Task: estimate the hybrid DFT (HSE06) result for NH$_4$I (#44) (remark: doubtful: the pseudopotential, basis or grid may have caused an error).
Answer: calculated smallest direct gap 8.057 eV